Computed values

(11-20) wurtzite CdTe surface [P63mc], 4.6 Å film by PBEsol => average nearest-neighbor distance ⟨dNN⟩ 2.728 Å, z_max − z_min of the slab's atomic positions 2.782 Å, separation of the closest pair of atoms 2.728 Å
(0001) A-La2O3 surface, 6.0 Å film by r2SCAN => calculated minimum direct band gap 4.514 eV [measured: La2O3 (C-form, Ia-3): optical gap 5.6 eV (film, onset of strong absorption, UV absorption edge)]
SiGe [Imm2] by PBEsol => a 3.933 Å, cell length b 3.937 Å, length of lattice vector c 27.71 Å
SnTiO4 [Pmmm] by rigid-ion Morse (force field) => arithmetic mean of the Voigt and Reuss shear moduli 121.8 GPa, E_VRH 308.5 GPa
TaVSb2O10 [Cm] by LDA => cell volume per atom 13.0 A^3/atom
In3GaBr3 [Pm-3m], gallium-site germanium, 1 in 4 by r2SCAN => substitution energy E_sub -0.17 eV
(100) θ-Al2O3 surface [C2/m], 17.4 Å film by RPBE => calculated band gap Eg 4.27 eV [measured: bulk Al2O3 (θ, C2/m): band gap 7.4 eV]
Al4BP5 [Cm] by r2SCAN => directionally averaged hole effective mass (harmonic mean) 0.351 m₀